Simulation summary

Crystal, Symmetry, Functional, Theoretical band gap [eV]
ordered Na0.75Li0.25GaS2, "P-4, No. 81", LDA, 2.5